Formula & System & Functional & Remark & Result \\
\hline
*IrH(PF3) → *Ir(PF3) + *H over Ir(111) & - & harmonic transition-state theory on rev-vdW-DF2 & this method missed its lab check on barriers & log10(k_f/s⁻¹) at 200 °C 10.3; log10(k_f/s⁻¹) at 300 °C 10.8; log10(k_f/s⁻¹) at 400 °C 11.2; log10(k_rev/s⁻¹) at 300 °C, per site at unit coverages 11.8 \\
*CH3CH(CH3)OH → *CH3CH(CH2)OH + *H over Ru(0001) & - & harmonic transition-state theory on r2SCAN+rVV10//rev-vdW-DF2 & the same calculation in rev-vdW-DF2 missed its lab check on barriers & log10(k_f/s⁻¹) at 200 °C 7.5; log10(k_f/s⁻¹) at 300 °C 8.3; log10(k_f/s⁻¹) at 400 °C 8.9; log10(k_rev/s⁻¹) at 300 °C, per site at unit coverages 5.1; log10 of the reaction probability per gas-surface collision at 300 °C 0.0 \\
decomposition of adsorbed BHOC(CF3)(CHC(CF3)(O)) to adsorbed hfac and BH on Rh(111) & hfac: hexafluoroacetylacetonate & harmonic transition-state theory on RPBE//rev-vdW-DF2 & - & log10(k_f/s⁻¹) at 200 °C -1.4; log10(k_f/s⁻¹) at 300 °C 1.2; log10(k_f/s⁻¹) at 400 °C 3.0; log10(k_rev/s⁻¹) at 300 °C, per site at unit coverages 6.3 \\
the reaction NHNH* → 2 NH* on Mo(110) & - & harmonic transition-state theory on optB88-vdW//rev-vdW-DF2 & the same calculation in rev-vdW-DF2 missed its lab check on barriers & log10(k_f/s⁻¹) at 200 °C 11.8; log10(k_f/s⁻¹) at 300 °C 12.1; log10(k_f/s⁻¹) at 400 °C 12.3; log10(k_rev/s⁻¹) at 300 °C, per site at unit coverages -10.4; log10 of the reaction probability per gas-surface collision at 300 °C 0.0 \\
reaction Al(N(CH3)2)2(iPr-amd)* → Al(N(CH3)2)(iPr-amd)* + N(CH3)2* on Al/Co-terminated CoAl(110) & iPr-amd: N,N'-diisopropylacetamidinate & harmonic transition-state theory on r2SCAN+rVV10//rev-vdW-DF2 & the same calculation in rev-vdW-DF2 missed its lab check on barriers; the slab's lower magnetic state isn't used & log10(k_f/s⁻¹) at 200 °C 8.5; log10(k_f/s⁻¹) at 300 °C 9.3; log10(k_f/s⁻¹) at 400 °C 9.9; log10(k_rev/s⁻¹) at 300 °C, per site at unit coverages -1.2; log10 of the reaction probability per gas-surface collision at 300 °C 0.0 \\
reaction SiF* → F* + Si* on Si-terminated Mo3Si(110) & - & harmonic transition-state theory on rev-vdW-DF2 & this method missed its lab check on barriers & log10(k_f/s⁻¹) at 200 °C 7.6; log10(k_f/s⁻¹) at 300 °C 8.5; log10(k_f/s⁻¹) at 400 °C 9.1; log10(k_rev/s⁻¹) at 300 °C, per site at unit coverages 7.4 \\
reaction AlH2(Cp)* → AlH(Cp)* + H* on Al/Ni-terminated NiAl(110) & - & harmonic transition-state theory on r2SCAN+rVV10//rev-vdW-DF2 & the same calculation in rev-vdW-DF2 missed its lab check on barriers; no saddle, as the path falls straight to the products & log10(k_f/s⁻¹) at 200 °C 11.1; log10(k_f/s⁻¹) at 300 °C 11.2; log10(k_f/s⁻¹) at 400 °C 11.3; log10(k_rev/s⁻¹) at 300 °C, per site at unit coverages 10.5; log10 of the reaction probability per gas-surface collision at 300 °C 0.0 \\
reaction of adsorbed MoONCl with adsorbed H to produce adsorbed MoON and HCl on the Mo/N-terminated (001) surface of β-Mo2N & - & harmonic transition-state theory on optB88-vdW//rev-vdW-DF2 & the same calculation in rev-vdW-DF2 missed its lab check on barriers; only an estimate, as no saddle converged & log10(k_f/s⁻¹) at 200 °C, per site at unit coverages -13.9; log10(k_f/s⁻¹) at 300 °C, per site at unit coverages -9.1; log10(k_f/s⁻¹) at 400 °C, per site at unit coverages -5.8; log10(k_rev/s⁻¹) at 300 °C, per site at unit coverages 10.4 \\
reaction Ti(N(CH3)2)3* → Ti(N(CH3)2)2* + N(CH3)2* on Si-terminated C49-TiSi2(021) (axes a < c < b) & - & harmonic transition-state theory on RPBE//rev-vdW-DF2 & - & log10(k_f/s⁻¹) at 200 °C 11.9; log10(k_f/s⁻¹) at 300 °C 12.1; log10(k_f/s⁻¹) at 400 °C 12.2; log10(k_rev/s⁻¹) at 300 °C, per site at unit coverages 6.8 \\
Ta(NH2)Br3_ad + H_ad → Ta(NH2)Br2_ad + HBr_ad on TaN(10-11) (ε phase, N-terminated) & - & harmonic transition-state theory on RPBE//rev-vdW-DF2 & the surface itself rearranges; only an estimate, as no saddle converged & log10(k_f/s⁻¹) at 200 °C, per site at unit coverages -42.2; log10(k_f/s⁻¹) at 300 °C, per site at unit coverages -32.5; log10(k_f/s⁻¹) at 400 °C, per site at unit coverages -25.6; log10(k_rev/s⁻¹) at 300 °C, per site at unit coverages -17.8 \\
reaction AlCpI* → AlI* + (Cp)* on Al-terminated θ-CuAl2(001) & - & harmonic transition-state theory on optB88-vdW//rev-vdW-DF2 & the same calculation in rev-vdW-DF2 missed its lab check on barriers & log10(k_f/s⁻¹) at 200 °C 9.8; log10(k_f/s⁻¹) at 300 °C 9.9; log10(k_f/s⁻¹) at 400 °C 10.0; log10(k_rev/s⁻¹) at 300 °C, per site at unit coverages 9.7 \\
the reaction SiCl3N(C(CH3)(NCH3))(CH3)* → SiCl2N(C(CH3)(NCH3))(CH3)* + Cl* on Ni-terminated δ-Ni2Si(100) (axes b < a < c) & - & harmonic transition-state theory on r2SCAN+rVV10//rev-vdW-DF2 & the same calculation in rev-vdW-DF2 missed its lab check on barriers; a lower, chelated state may have been missed; DFT didn't follow the whole path & log10(k_f/s⁻¹) at 200 °C 8.3; log10(k_f/s⁻¹) at 300 °C 8.8; log10(k_f/s⁻¹) at 400 °C 9.3 \\
the reaction cyclo[CH(O)CHCHCHCHCHCHCH]* + O* → cyclo[C(O)CHCHCHCHCHCHCH]* + OH* on Cu(111) & - & harmonic transition-state theory on r2SCAN+rVV10//rev-vdW-DF2 & the same calculation in rev-vdW-DF2 missed its lab check on barriers & log10(k_f/s⁻¹) at 200 °C, per site at unit coverages 0.4; log10(k_f/s⁻¹) at 300 °C, per site at unit coverages 2.7; log10(k_f/s⁻¹) at 400 °C, per site at unit coverages 4.3; log10(k_rev/s⁻¹) at 300 °C, per site at unit coverages -8.6 \\
CH3_ad → CH2_ad + H_ad on IrSi (011) (Si-terminated, axes b < a < c) & - & harmonic transition-state theory on RPBE//rev-vdW-DF2 & - & log10(k_f/s⁻¹) at 200 °C -0.3; log10(k_f/s⁻¹) at 300 °C 1.9; log10(k_f/s⁻¹) at 400 °C 3.5; log10(k_rev/s⁻¹) at 300 °C, per site at unit coverages 9.6 \\